When FeBi₂ (space group No. 140) is calculated with PBEsol+DMFT, the maximum long-time d-shell magnetic moment in the paramagnetic phase is 2.104 μ_B and the largest instantaneous d-shell magnetic moment is 2.458 μ_B.
We ran TASK on neutral calcium on the tungsten site (Ca(W)) in Sr₂CaWN₄ (space group No. 31) (32-site supercell) (remark: doubtful: differences from other cells or methods may come from unequal k-meshes, smearings or other settings) and found that its highest spin moment of any atom is 0.685 μ_B.
When a vanadium substitutional on iron in LiLa₂FeO₆ (space group No. 148) (1 out of 4) is calculated with r2SCAN+rVV10 (remark: not the ground state), the net spin magnetic moment per cell is 9 μ_B and the highest spin moment of any atom is 2.451 μ_B.
We ran r²SCAN on a bromine substitutional on selenium (Br(Se)) (next to 1 La, 3 Na and 2 Y) in Na₂LaYSe₄ (space group No. 10) (1 out of 16) (remark: doubtful) and found that its net spin magnetic moment per cell is 0.352 μ_B and its highest spin moment of any atom is 0.034 μ_B.
We ran PET-OMat-S+D3(BJ) (machine-learned potential) on a phosphorus substitutional on nitrogen (P(N)) (next to 3 In and 1 Sc) in Sc₂In₃AlN₆ (space group No. 157) (1 out of 18) and found that its substitution energy E_sub is 1.56 eV.
We ran r²SCAN on Cr substituting for Ge in Mn2CoGe (space group F-43m) (1 in 8) (remark: doubtful) and found that its length of lattice vector a is 5.916 Å, its mean distance between the dopant and its 8 nearest neighbours is 2.580 Å and its lattice volume change on a per-atom basis is -1.579 %.
We ran HISS on La₂PbO₅ (space group No. 55) and found that its cell volume per atom is 13.9 Å³ per atom.
We ran PBEsol on Ni3CuAl2 (space group Cmmm) (remark: without LO-TO splitting) and found that its top zone-centre optical mode is 367 cm-1.
We ran SOGGA11 on a neutral Sn interstitial in Sr2PdNi3Sn4 (space group P-4m2) (30-atom cell, from the pure elements) (remark: doubtful: it includes the strain energy of another functional's geometry) and found that its formation energy E_f is 2.65 eV.
When the (010) surface of InAlSe₂ (space group No. 15) (12.1 Å slab) is calculated with BLYP (remark: doubtful: it includes the strain energy of another functional's geometry), the surface energy is 0.12 J m-2.
When a palladium substitutional on rhodium (Pd(Rh)) in IrRh₂Co₄ (space group No. 12) (1 out of 10) is calculated with PBEsol, the DOS within ~0.4 eV of E_F is 1.401 states/eV per atom, the spin polarisation in the vicinity of the Fermi level is -19.11 %, the net spin magnetic moment per cell is 36.27 μ_B and the highest spin moment of any atom is 1.743 μ_B.
When a tantalum substitutional on titanium (Ta(Ti)) in A15 Ti₃Ir (1 out of 24) is calculated with r²SCAN, the substitution energy E_sub is 0.06 eV.